DFT results

optB88-vdW on rev-vdW-DF2 geometries run on hydrogen-terminated silicon (110) surface with a single hydrogen atom on every outermost silicon atom, ordered monolayer of the alkyne C14H26 (Si-H* + R-C≡CH → Si-CH=CHR*, R = dodecyl), 3.19 molecules per nm², 2 per cell (remark: not checked against measurements) finished: reaction energy per molecule (from the uncoated surface and the gas, negative if favourable) = -3.36 eV
BEEF-vdW on rev-vdW-DF2 geometries run on clean GaN(10-10) surface, ordered monolayer of the carboxylic acid C11H5F17O2 (R-COOH → RCOO* + H*, R = 1H,1H,2H,2H-perfluorodecyl, H* on a surface anion), 3.04 molecules per nm², 1 per cell (remark: not checked against measurements) finished: reaction energy per molecule (from the uncoated surface and the gas, negative if favourable) = -4.17 eV
optB88-vdW on rev-vdW-DF2 geometries run on clean Ir(111) single-crystal surface, ordered monolayer of the carboxylic acid C12H25NO2 (R-COOH → RCOO* + ½ H2, R = 11-aminoundecyl), 4.49 molecules per nm², 2 per cell (remark: not checked against measurements; a thicker slab probably binds a little more strongly) finished: reaction energy per molecule (from the uncoated surface and the gas, negative if favourable) = -2.17 eV
rev-vdW-DF2 run on clean Ta(110) single-crystal surface, ordered monolayer of the sulfonic acid C6H6O3S (R-SO3H → RSO3* + ½ H2, R = phenyl), 3.72 molecules per nm², 2 per cell (remark: not checked against measurements; a ring has leant over, and binds through its carbons) finished: reaction energy per molecule (from the uncoated surface and the gas, negative if favourable) = -3.60 eV, reaction energy per area (from the uncoated surface and the gas, negative if favourable) = -13.4 eV/nm²
rev-vdW-DF2 run on clean Rh(111) single-crystal surface, ordered monolayer of the phosphonic acid C12H27O3P (R-PO(OH)2 → RPO3* + H2, R = dodecyl), 4.02 molecules per nm², 1 per cell (remark: not checked against measurements) finished: reaction energy per molecule (from the uncoated surface and the gas, negative if favourable) = -1.76 eV, reaction energy per area (from the uncoated surface and the gas, negative if favourable) = -7.1 eV/nm², work function of the uncoated surface = 5.47 eV
BEEF-vdW on rev-vdW-DF2 geometries run on OH-terminated 4H-SiC(0001), one OH per outermost Si atom, ordered monolayer of the aminosilane C8H21NSi (O-H* + R-SiMe2(NMe2) → O-SiMe2R* + HNMe2, R = butyl), 3.05 molecules per nm², 1 per cell (remark: not checked against measurements; on the hexagonally stacked one of this polytype's two terraces; the reference surface relaxed to a lower form) finished: reaction energy per molecule (from the uncoated surface and the gas, negative if favourable) = -0.09 eV
rev-vdW-DF2 run on Ta-terminated (0001) face of θ-TaN, ordered monolayer of the thiol C4H10S (R-SH → RS* + ½ H2, R = butyl), 4.48 molecules per nm², 1 per cell (remark: not checked against measurements; the uncoated surface has a lower, rebuilt form) finished: reaction energy per molecule (from the uncoated surface and the gas, negative if favourable) = -3.24 eV, reaction energy per area (from the uncoated surface and the gas, negative if favourable) = -14.5 eV/nm²
optB88-vdW on rev-vdW-DF2 geometries run on clean Cu(111) single-crystal surface, ordered monolayer of the alcohol C10H5F17O (R-OH → RO* + ½ H2, R = 1H,1H,2H,2H-perfluorodecyl), 3.64 molecules per nm², 2 per cell (remark: not checked against measurements) finished: reaction energy per molecule (from the uncoated surface and the gas, negative if favourable) = -1.39 eV